DFT results

Calculations on Sc<sub>3</sub>CoNi<sub>2</sub> (P4/mmm) with GGA-PBEsol yield a lowest Γ-point phonon frequency excluding acoustic modes (imaginary reported as negative) of 102.1 cm-1.